DFT results

compound  space group  theory  remark  directional harmonic mean hole mass ⟨1/m<sub>h</sub>*⟩⁻¹ [m0]
Cr<sub>2</sub>O<sub>3</sub>  R-3c  GGA-PBEsol  doubtful  2.401